Crystal; Space group; Theory; Result
Ag2Cl6Mo; R-3; r²SCAN+rVV10; "maximum local magnetic moment 1.47 Bohr magnetons; saturation magnetization 0.11 T; energetic preference for ferromagnetism over the lowest-lying alternative ordering 15 meV per magnetic atom"
BiCsPb3; I4mm; r²SCAN+rVV10; volume per atom 38.9 A^3/atom
Na4O4Sn; P-1; r²SCANh; net magnetization 0.00 μB/atom
N2SmTh; R-3m; r2SCAN; volume per atom 16.8 A^3/atom